Calculated properties

Q: What does rMS-RPBEl give for a neutral Ar interstitial in KNaIn2I4 (P2/m) (32-atom cell, from the pure elements) (remark: doubtful: it includes the strain energy of another functional's geometry)?
A: The formation energy E_f is 1.02 eV.

Task: estimate the LDA result for the (001) surface of TaW6 (I4/mmm) (11.1 Å film).
Answer: WF 3.75 eV